DFT results

At the r2SCAN+rVV10 level, cubic Pt₃Au (space group Pm-3m) shows a magnetic moment of 0.00 Bohr magnetons per atom.
According to r2SCAN+rVV10, cubic perovskite RbPbF₃ (space group Pm-3m) has a ΔHf of -2.65 eV atom⁻¹.
According to r2SCAN+rVV10, trigonal Rb₂ZrF₆ (space group P-3m1) has a ΔHf of -3.71 eV atom⁻¹.
At the r2SCAN+U level, Fe2OF4 (space group C2/m) shows a highest magnetic moment on any atom of 3.92 μB, a saturation magnetization of 0.00 T and an energy gain of the FM state over the most stable alternative spin configuration of -195 meV per magnetic atom.
According to PBEsol with the coupling to phonons, tetragonal BaAu₂Ge₂ (space group I4/mmm) has an electronic heat capacity coefficient γel of 7.65 mJ/(mol K²).
At the DFT-HSE06 level, alpha-P3N5 (space group C2/c) shows a calculated energy gap of 5.06 eV. Experiment gives P3N5 (amorphous) an optical gap of 5.1 eV (film, approximate value).
According to DFT-r2SCAN, monoclinic KYGeS₄ (space group P2₁) has an average volume per atom of 25.6 A^3/atom.
At the r2SCAN+U+rVV10 level, monoclinic Co₂(TeO₃)Cl₂ (space group P2₁/m) shows an average volume per atom of 16.5 A^3/atom.
According to an optimally tuned hybrid (PBE-based), YAlO3 (space group Pnma) has a SR exact-exchange weight from optimal tuning of 30.5 % and a spread of the Wannier function used for tuning of 1.11 Å².
At the DFT-HSE06 level, monoclinic LiBPO₄F (space group Cc) shows a calculated smallest direct band-gap energy Eg,dir of 8.97 eV.
According to r2SCANh, cubic CaMgSn (space group F-43m) has a magnetic moment of 0.00 Bohr magnetons per atom.
At the r2SCAN+U level, cubic Cs₂CoPdF₆ (space group Fm-3m) shows a calculated smallest direct band-gap energy Eg,dir of 2.21 eV.
At the r2SCAN+U level, monoclinic Na₄FeO₅ (space group C2/m) shows a crystallographic density Dx of 3.32 g/cm^3 and an energy relative to competing phases of 74 meV per atom.
At the DFT-r2SCAN level, tetragonal LaAlGe (space group I4₁md) shows a magnetic moment of 0.00 Bohr magnetons per atom.
At the DFT-r2SCAN level, TlCl3 (space group R-3c) shows a magnetic moment of 0.00 Bohr magnetons per atom.
At the DFT-r2SCAN level, cubic Pb₂CoTaO₆ (space group Fm-3m) shows a magnetic moment of 0.00 Bohr magnetons per atom.